First-principles data

Crystal & Symmetry & Functional & Remark & Highest Γ-point phonon frequency [cm-1] \\
\hline
NiRh3Al8 & Pm-3m & HSE06 & without LO-TO splitting & 343 \\